Computed values

| Formula | Space group | System | Theory | Remark | Distance from the Mg atom to its nearest neighbour, S (charge 0) [Å] |
|---|---|---|---|---|---|
| Ge₄Se₃S | P1̄, no. 2 | Mg interstitial defect, ordered alloy | DD-RSH-CAM | the guest may have taken a host atom's site | 2.38 |